{"formula": "pair of neutral Au and Pb atoms in vacuum", "case": "unrestricted formalism, lowest electronic state obtained", "xc": "scalar-relativistic r²SCAN", "⟨S**2⟩ at r = 0.45 Å": 0.75, "⟨S**2⟩ at r = 0.5 Å": 0.75, "⟨S**2⟩ at r = 0.6 Å": 3.76, "⟨S**2⟩ at r = 0.7 Å": 0.76, "⟨S**2⟩ at r = 0.8 Å": 0.75, "⟨S**2⟩ at r = 0.9 Å": 0.75}
{"formula": "pair of neutral Ne and I atoms in vacuum", "case": "unrestricted formalism, lowest electronic state obtained", "xc": "scalar-relativistic r²SCAN", "⟨S**2⟩ at r = 1.1 Å": 0.76, "⟨S**2⟩ at r = 1.2 Å": 0.76, "⟨S**2⟩ at r = 1.3 Å": 0.75, "⟨S**2⟩ at r = 1.4 Å": 0.75, "⟨S**2⟩ at r = 1.5 Å": 0.75, "⟨S**2⟩ at r = 1.6 Å": 0.75}
{"formula": "an isolated pair of neutral Ga and W atoms", "case": "lowest electronic state found, spin-unrestricted", "xc": "scalar-relativistic r²SCAN", "⟨S**2⟩ at r = 2.4 Å": 8.77}
{"formula": "pair of neutral Ga and Rh atoms in vacuum", "case": "unrestricted formalism, lowest electronic state obtained", "xc": "scalar-relativistic r²SCAN", "⟨S**2⟩ at r = 0.7 Å": 0.00, "⟨S**2⟩ at r = 0.8 Å": 0.00, "⟨S**2⟩ at r = 0.9 Å": 0.00, "⟨S**2⟩ at r = 1 Å": 0.00, "⟨S**2⟩ at r = 1.1 Å": 0.00, "⟨S**2⟩ at r = 1.2 Å": 0.00}